Calculations on an additional Ti atom in carbon-doped oxide (SiCOH) with one methyl per Si atom (in the 0 charge state, mean over the most stable site of each cell) with DFT-r2SCAN (remark: this method missed its lab check; the glass is a bond-switching model) yield a separation of the titanium atom from its closest neighbor of 1.79 Å. With DFT-r2SCAN, we obtain for Ti interstitial in carbon-doped oxide (SiCOH) with CH3:Si = 2:3 (in the 0 charge state, mean over the most stable site of each cell) (remark: this method missed its lab check; the glass is a bond-switching model) a separation of the titanium atom from its closest neighbor of 1.85 Å.